Calculated properties

Crystal; System; Functional; Remark; Piezoelectric constant e33 [C/m²]; Piezoelectric constant e31 [C/m²]; Piezoelectric constant e15 [C/m²]; Piezoelectric constant e31,f of a clamped film [C/m²]
wurtzite Ga0.75Sc0.25N with Al on 50% of the cation sites; stress-free, one quasi-random Al24Sc12Ga12N48 cell, single domain; r2SCAN+rVV10; not checked against measurements; 2.00; -0.65; -0.27; -1.62